Simulation summary

Crystal  Symmetry  Case  Method  Effective mass of electrons [m0]
GaAl2BN4  P3m1  -  revTPSS  0.29
YSc2Ga3N6  C2  ε_biax = +1.5% in the (010) plane, all other strains zero  PBEsol  0.47
MgCdZn2Si2O8  C2  (010) in-plane biaxial strain of -0.5%  SCAN  0.36
SnGeSi2O8  Cmmm  (001) in-plane biaxial strain of -0.8%  PBE  0.29